crystal & symmetry & case & method & remark & bulk modulus [GPa] \\
\hline
tetragonal EuLiTeF & P4/nmm, #129 & - & r2SCAN & - & 43 \\
monoclinic Mg$_2$Pd$_2$TeSeO$_{12}$ & C2, #5 & - & MACE-MPA-0 (machine-learned potential) & - & 110 \\
InGa2Al3As6 & P3m1 & - & PET-OMat-S (machine-learned potential) & - & 61 \\
tetragonal RuNiAl$_2$ & P4/mmm, #123 & - & HSE06 & - & 193 \\
FrKNaSb & P-3m1 & - & PET-MAD-S 1.6+D3(BJ) (machine-learned potential) & - & 11 \\
cubic TiTa$_2$Mo & Fm-3m, #225 & - & PBEsol & - & 201 \\
trigonal CdLaAu$_2$Zn$_2$ & P-3m1, #164 & - & r2SCAN & - & 88 \\
triclinic Cd$_2$Mg$_4$Se$_3$S$_3$ & P1, #1 & - & PET-OMAD-S (machine-learned potential) & - & 52 \\
orthorhombic Ti$_3$Nb$_2$VGeSi$_2$ & Amm2, #38 & - & PET-MAD-S 1.6 (machine-learned potential) & - & 162 \\
rhombohedral ordered Sn$_{0.2}$Si$_{0.8}$C & R3m, #160 & - & GFN1-xTB (tight binding) & - & 200 \\
tetragonal CoPt$_2$Pd & P4/mmm, #123 & - & EAM (force field) & - & 252 \\
hexagonal Ti$_3$Co$_2$Al$_3$ & P-62m, #189 & - & r2SCAN & - & 149 \\
cubic VRe$_2$ & Fd-3m, #227 & at the lattice parameters of VMn$_2$ & MACE-MPA-0 (machine-learned potential) & - & 932 \\
tetragonal Ba$_4$BiTe$_2$I & I4/mmm, #139 & - & PET-MAD-S 1.6 (machine-learned potential) & - & 26 \\
orthorhombic Sr$_4$As$_2$ClBr & Imma, #74 & - & PET-MAD-S 1.6+D3(BJ) (machine-learned potential) & - & 35 \\
orthorhombic FeNi$_5$ & Cmmm, #65 & - & SevenNet-l3i5 (machine-learned potential) & - & 195 \\
hexagonal Mg$_3$La$_3$Pt$_2$Zn & P-62m, #189 & - & PET-OMat-S (machine-learned potential) & - & 57 \\
Cs2PtBr6 & Fm-3m & on the lattice of Cs2NpBr6 & MACE-MPA-0 (machine-learned potential) & - & 6 \\
cubic TiFe$_4$In & F-43m, #216 & - & r2SCAN & doubtful & 122 \\
triclinic C$_8$H$_{10}$N$_2$Se$_6$ & P1, #1 & - & rVV10 & - & 16 \\
Mn4FePtNi4 & P4mm & - & PBEsol & - & 173 \\
hexagonal Hf$_6$Bi$_2$As & P-62m, #189 & at the lattice parameters of Hf$_6$Sb$_2$As & PBEsol & - & 144 \\
trigonal GaAl$_2$Bi$_3$ & P3m1, #156 & at the lattice parameters of GaAl$_2$Sb$_3$ & PET-OMat-S (machine-learned potential) & - & 60 \\
tetragonal Ir$_4$Mg$_3$Si & I4/mmm, #139 & - & r2SCAN & - & 191 \\